formula & case & theory & remark & k$_{B}$ T² d ln k$_{fwd}$/dT at 250 °C [eV] & log10[k₊ (s⁻¹)] for the forward reaction at 250 °C & common logarithm of the rate coefficient for the reverse process (per second) at 250 °C & Arrhenius desorption energy E$_{des}$ of the gaseous product, T = 250 °C [eV] & lg(k$_{des}$/s⁻¹) for gaseous product desorption, T = 250 °C \\
\hline
a-HfO$_{2}$ (6.7 OH/nm²) & reaction C3H9OSi* + H* → C3H10OSi at a full inhibitor layer of (diethylamino)trimethylsilane (bound by SiMe3(NEt2) + H* → SiC3H9* + C4H11N; 2.5 per nm²), 1.19 nm² periodic slab model & transition-state theory on optB88-vdW//r2SCAN+rVV10 & r2SCAN+rVV10 missed its lab check on layers' densities and losses; one patch of a glass that a learned potential made & 1.12 & 2.8 & 11.5 & 0.94 & 9.0 \\